Computed values

crystal	method	remark	result
GaPO4(01−12) covered by Fe(110)	r2SCAN+rVV10	this method failed a lab check: a work of adhesion's change between two substrates	ideal work of separation (W_sep) 1.78 J/m2; W_ad (capped at 2γ_metal) 1.78 J/m2; contact angle θ 112 °
cubic SiC2N4(100)/orthorhombic InI(010) interface	r2SCAN+rVV10 with HSE06 band edges	-	valence band offset ΔE_v (positive if lower in InI) -2.08 eV; conduction band offset ΔE_c (positive if lower in InI) 2.07 eV